Simulation summary

[DD-PBE0 + transition-state theory with r2SCAN prefactors] H at an interstitial site in low-density amorphous InGaZnO₄, ρ = 5.53 g cm⁻³, 168-atom sample no. 7 (remark: a learned potential made the glass; the activation energy is too high, to judge by measurements): activation energy of the defect's diffusivity (charge +1, 100 to 400 °C) = 1.19 eV, log10 of the diffusivity's Arrhenius prefactor in cm²/s (charge +1, 100 to 400 °C) = -1.3